DFT results

HF-modified α-Al2O3(1-102) (6.6 molecules/nm² adsorbed on the bare surface), 1.22 nm² surface cell by r2SCAN+rVV10 (remark: from a provisional projection) -> mean ICOHP for F-Al pairs where the added F binds to 1 Al -7.33 eV, ICOBI bond index of the F–Al bonds, averaged over added F with Al coordination number 1 0.55